Simulation summary

Task: estimate the RPBE result for monoclinic Rh₂AgCu₃ (Pm, no. 6).
Answer: volume 14.2 Å³/atom

Task: estimate the DFT-PBEsol result for trigonal In₃GaAl₂N₆ (P3m1, no. 156) (-2% [0001] uniaxial strain).
Answer: volume 13.0 Å³/atom

Task: estimate the DFT-PBEsol result for monoclinic ordered In₀.₂₅Ga₀.₇₅P₀.₇₅As₀.₂₅ (Cm, no. 8) (under biaxial strain of -3% in the (001) plane).
Answer: volume 21.1 Å³/atom

Q: What does DFT (LDA) give for rhombohedral ordered AlTe₀.₂₅Se₀.₅S₀.₂₅ (R3m, no. 160)?
A: The volume is 24.5 Å³/atom.

Task: estimate the PBE+U result for tetragonal Ni₂PO₅ (I4₁/amd, no. 141).
Answer: volume 10.8 Å³/atom

Task: estimate the PBE+D3(BJ) result for WMoS4 (P-6m2).
Answer: volume 17.3 Å³/atom

Q: What does SevenNet-0+D3(BJ) (machine-learned potential) give for cubic NaLaSn₂O₆ (Fm3̄m, no. 225)?
A: The volume is 13.3 Å³/atom.

Task: estimate the RPBE result for HgSiCS (P3m1).
Answer: volume 16.7 Å³/atom